{"compound": "Sn5SbTe4", "space_group": "I4/mmm", "method": "r2SCAN+rVV10", "signed spin polarisation of the current (majority +, minority −) [%]": 0.00, "root-mean-square band velocity at EF [10⁵ m/s]": 6.49, "lowest Drude plasma frequency in any crystal direction [eV]": 2.46, "ρ0λ [10⁻¹⁶ Ω m²]": 36.7, "ρ0λ along the optimal transport axis [10⁻¹⁶ Ω m²]": 30.9, "ρ × λ (worst-case axis) [10⁻¹⁶ Ω m²]": 58.3}
{"compound": "AcPd₂Sn₂", "space_group": "Fddd", "method": "r2SCAN", "signed spin polarisation of the current (majority +, minority −) [%]": 0.00, "lowest Drude plasma frequency in any crystal direction [eV]": 3.45, "free-carrier plasma frequency along the direction where it is highest [eV]": 3.92, "ρ0λ [10⁻¹⁶ Ω m²]": 20.2, "ρ0λ along the optimal transport axis [10⁻¹⁶ Ω m²]": 18.0, "ρ × λ (worst-case axis) [10⁻¹⁶ Ω m²]": 23.5}
{"compound": "Tc₃Ti₅", "space_group": "P4/mmm", "method": "r2SCAN", "signed spin polarisation of the current (majority +, minority −) [%]": 17, "lowest Drude plasma frequency in any crystal direction [eV]": 2.78, "free-carrier plasma frequency along the direction where it is highest [eV]": 4.33, "ρ0λ [10⁻¹⁶ Ω m²]": 13.3, "ρ0λ along the optimal transport axis [10⁻¹⁶ Ω m²]": 10.7, "ρ × λ (worst-case axis) [10⁻¹⁶ Ω m²]": 26.2}
{"compound": "spinel Co₂CuS₄", "method": "r2SCAN", "signed spin polarisation of the current (majority +, minority −) [%]": 0.00, "lowest Drude plasma frequency in any crystal direction [eV]": 2.52, "free-carrier plasma frequency along the direction where it is highest [eV]": 2.52, "ρ0λ [10⁻¹⁶ Ω m²]": 20.2, "ρ0λ along the optimal transport axis [10⁻¹⁶ Ω m²]": 20.2, "ρ × λ (worst-case axis) [10⁻¹⁶ Ω m²]": 20.2}